{"formula": "Ga3As2Sb", "sg": "Cc, #9", "xc": "BLYP", "remark": "doubtful: the gap is so narrow that the bands may be crossed or inverted", "calculated band gap [eV]": 0.1}
{"formula": "In3GaSe4", "sg": "P21/m", "case": "sheet, 1 layer", "xc": "PBEsol+D3", "calculated band gap [eV]": 1.5}
{"formula": "Ag2BrCl", "sg": "P4/mmm", "xc": "TPSS", "calculated band gap [eV]": 0.8}
{"formula": "θ-alumina", "sg": "C2/m, #12", "case": "(100) facet, 17.2 Å thick film", "xc": "HSE06@PBE", "calculated band gap [eV]": 6.2, "observed": "bulk Al2O3 (θ, C2/m): band gap = 7.4 eV"}